Computed values

r²SCAN gives V₃CrAl₂C₂ (#156) a magnetic moment of 0.00 Bohr magnetons per atom.
r²SCAN+rVV10 predicts that Na₃MoCl₆ (#163) has a ρ_calc of 2.59 g/cm3, an E_compound − E_competing phases of 6 meV per atom and an atomisation energy per atom of 3.52 eV/atom.
r²SCAN predicts that Y₂NbReN₆ (#7) has a ρ_calc of 7.33 g/cm3, an E_compound − E_competing phases of 20 meV per atom and an atomisation energy per atom of 6.23 eV/atom.
GGA-PBE gives NbCo₃B₄ (#176) an enthalpy of formation of -0.41 eV/atom.
r²SCAN+rVV10 predicts that ZrP₂S₆ (#84) has a magnetic moment of 0.00 Bohr magnetons per atom.
r²SCAN+U gives MnFe₅O₈ (#12) an enthalpy of formation of -1.73 eV/atom.
As measured, CrF2 (P21/c) has an ordered moment of 3.96 μB (for Cr, 4.2 K). r²SCAN+U+rVV10 gives CrF₂ (#148) a maximum local magnetic moment of 3.07 μ_B, a magnetization of 0.00 T and a FM stabilisation energy against the most favourable competing order of -5 meV per magnetic atom.
r²SCAN+U gives V2Cl5F (Fdd2) a maximum local magnetic moment of 1.56 μ_B, a magnetization of 0.00 T and a FM stabilisation energy against the most favourable competing order of -3 meV per magnetic atom.
In the lab, Fe2O3 (α, corundum, R-3c) shows an ordered moment of 5 μB (for Fe). In the lab, Fe2O3 (γ, Fd-3m) shows a saturation magnetisation of 0.5 T (powder, single-domain recording particles). r²SCAN+U gives Fe₂O₃ (#61) a maximum local magnetic moment of 3.91 μ_B, a magnetization of 0.00 T and a FM stabilisation energy against the most favourable competing order of -233 meV per magnetic atom.
r²SCAN gives AgTi3S6 (P-31c) a magnetic moment of 0.00 Bohr magnetons per atom.
r²SCAN gives SrGdNiO₄ (#107) (remark: the crystal is unstable) a reaction energy for O₂ evolution of 2.50 eV per molecule.
r²SCAN gives EuCuAs (#109) a B_0 of 72 GPa.